DFT results

Q: What does r2SCAN+rVV10 give for AlCuNi (Imm2)?
A: The density of electronic states g(E) within roughly 0.2 eV on either side of the Fermi level is 0.432 states/eV per atom, the Fermi-surface average of v_F is 6.490 10⁵ m/s, the polarization-averaged intraband plasma energy is 7.019 eV and the ⟨ρλ⟩ (orientational average) is 7.221 10⁻¹⁶ Ω m².